Computed values

Compound & Space group & Case & Functional & Remark & E$_{f}$ [eV] \\
\hline
Re$_{2}$AlB$_{2}$ & Cmmm, orthorhombic & neutral Al-site vacancy (VAl), 25-atom cell, μ$_{i}$ = μ$_{i}$(pure element) & DFT (r2SCAN) & - & 1.36 \\
In$_{2}$Al$_{5}$AsSb$_{6}$ & P1, triclinic & neutral In interstitial ($\mathrm{In_{i}}$), 28-atom cell, μ$_{i}$ = μ$_{i}$(pure element) & PET-MAD-S 1.6 (machine-learned potential) & - & 1.73 \\
O3-NaTiO2 & R-3m & neutral Ti-on-Na antisite, 28-atom cell, from the pure elements & PW91 & doubtful: it includes the strain energy of another functional's geometry & 1.05 \\
RuRhCoAl$_{3}$ & Amm2, orthorhombic & neutral Rh-site vacancy (VRh), 24-atom cell, μ$_{i}$ = μ$_{i}$(pure element) & LAK & doubtful: it includes the strain energy of another functional's geometry & 2.72 \\
TaMoS$_{4}$ & - & neutral Ta-site vacancy (VTa) in a sheet, 36-atom cell, μ$_{i}$ = μ$_{i}$(pure element) & DFT (PBEsol) & - & 7.36 \\
In$_{2}$Bi & P$\bar{6}$m2, hexagonal & neutral Bi on the In site (BiIn) (14-fold site), Bi-rich case, periodic cell with 27 atoms & DFT (r2SCAN) & doubtful: it includes the strain energy of another functional's geometry & 0.45 \\
Y$_{3}$Ti$_{3}$Al$_{2}$C$_{2}$ & P4mm, tetragonal & neutral Ti interstitial ($\mathrm{Ti_{i}}$), 30-atom cell, μ$_{i}$ = μ$_{i}$(pure element) & DFT (PBE) & - & 1.03 \\
TaSn$_{2}$S$_{5}$Se & - & neutral Sn on the S site (SnS) (site 3 of 3) in a sheet, 36-atom cell, μ$_{i}$ = μ$_{i}$(pure element) & DFT (r2SCAN) & doubtful: it includes the strain energy of another functional's geometry & 1.94 \\
Li$_{3}$Zn$_{2}$SbO$_{6}$ & C2/m, monoclinic & neutral Li on the Zn site (LiZn), 36-atom cell, μ$_{i}$ = μ$_{i}$(pure element) & PET-OMat-S (machine-learned potential) & - & -0.52 \\
ZnSiN$_{2}$ & R3m, rhombohedral & neutral Cu interstitial ($\mathrm{Cu_{i}}$), 28-atom cell, μ$_{i}$ = μ$_{i}$(pure element) & SevenNet-l3i5+D3(BJ) (machine-learned potential) & - & 3.33 \\
Li2Mg4PtNi & R-3m & neutral Pt-on-Mg antisite (next to 4 Li, 1 Ni and 3 Pt), 32-atom cell, from the pure elements & DFT-LDA & doubtful: it includes the strain energy of another functional's geometry & -0.16 \\
NbVC & P3m1, trigonal & neutral vanadium-site vacancy ($\mathrm{v_{V}}$), 27-atom cell, μ$_{i}$ = μ$_{i}$(pure element) & DFT (PBEsol) & - & 4.59 \\
YSi$_{2}$TaO$_{8}$ & I$\bar{4}$m2, tetragonal & neutral Si-site vacancy (VSi) (site 1 of 2), 36-atom cell, μ$_{i}$ = μ$_{i}$(pure element) & MACE-MPA-0 (machine-learned potential) & - & 11.31 \\
reidite (ZrSiO4) & I41/a & neutral O vacancy, 24-atom cell, from the pure elements & LAK & doubtful: it includes the strain energy of another functional's geometry & 6.26 \\
ZnGa$_{6}$SiN$_{8}$ & P$\bar{4}$2m, tetragonal & neutral N-site vacancy (VN) (next to 3 Ga and 1 Si), 32-atom cell, μ$_{i}$ = μ$_{i}$(pure element) & PBE+D3 & doubtful: it includes the strain energy of another functional's geometry & 4.47 \\
Al$_{4}$PBi$_{2}$Sb & P3m1, trigonal & neutral P-site vacancy (VP), 32-atom cell, μ$_{i}$ = μ$_{i}$(pure element) & SCAN & - & 3.35 \\